NiAs-type NbS (space group P6_3/mmc); AM05; bulk modulus K 205 GPa
TaMo3Se6Te2 (space group Cm), under uniaxial strain of +1% in the [100] direction; r2SCAN+D3(BJ); unit-cell edge length a 27.38 Å; b 3.394 Å; lattice constant c 5.882 Å; ρ_calc 7.449 g/cm3; average distance from each atom to its closest neighbor 2.571 Å; smallest first-neighbour distance of molybdenum 2.531 Å
AlPO4 (space group P21); PBEsol; ΔE (vs. P6422 phase) -7.63 meV atom⁻¹
UNi4Al (space group F-43m); LDA+SOC; density of states N(E) averaged over approximately EF ± 0.2 eV 1.286 states/eV per atom
Na2TiWN4 (space group I-4); PBEsol; bulk modulus K 71 GPa
CaNi2Sb2 (calcium nickel antimonide) (space group I4/mmm); PBEsol; average volume per atom 19.8 Å³/atom
W4PtS10 (tungsten platinum sulfide) (space group C2/m); optB88-vdW; density of states N(E) averaged over approximately EF ± 0.4 eV 0.281 states/eV per atom
YSO (space group C2/m), Cm-ordered, unlike-pair fraction 54%; SevenNet-0 (machine-learned potential); E_rel (reference: Cm ordering, 82% unlike pairs) 281.2 meV atom⁻¹
Hg3SeTe2 (space group C2); LDA; average volume per atom 27.4 Å³/atom
Ba2SrAl2SnSe9 (space group P-3m1); HSE06 (remark: doubtful: it includes the strain energy of another functional's geometry); formation energy from the elements -1.03 eV/atom
Tl4AsP3S8Se8 (space group C2); r2SCAN; ρ_calc 4.636 g/cm3; average distance from each atom to its closest neighbor 2.220 Å; unit-cell edge length a 18.50 Å; b 9.447 Å; lattice constant c 8.483 Å; β (conventional cell) 115.1 °
CrTa4VB6 (chromium tantalum vanadium boride) (space group P2/m); HSE12s; density of states N(E) averaged over approximately EF ± 0.4 eV 0.214 states/eV per atom